[HSE06] Ti-Pd-Al compound TiPdAl (P6_3/mmc, #194), (10-10)-oriented surface, 7.7 Å film: DOS near EF (about ±0.2 eV) = 0.648 states/eV per atom